DFT results

[DFT-HSE06] Y₂TeO₆ [No. 150]: formation energy from the elements = -2.64 eV/atom
[r²SCAN+D4] Nb2S [Cmcm]: formation energy from the elements = -0.81 eV/atom
[PBE0] SrPtGe₂Si₂O₁₀ [No. 114]: formation energy from the elements = -2.21 eV/atom
[r²SCAN+rVV10] Cu₂SiSe₃ [No. 14]: formation energy from the elements = -0.29 eV/atom